Calculated properties

rutile tin(IV) oxide, Al-on-Sn substitution neighboring an Al-on-Sn substitution, charge -1, spin 1/2, about Cs symmetry, nucleus: Sn with 6 O at 2.05 to 2.10 Å, 4.69 Å from the atom with the most spin, mean of 2 alike by r2SCAN on HSE06 geometries (remark: the isotropic part lacks core polarization) → isotropic ¹¹⁹Sn hyperfine coupling a 24.0 MHz, axial ¹¹⁹Sn hyperfine coupling b (A∥ = a + 2b) -1.02 MHz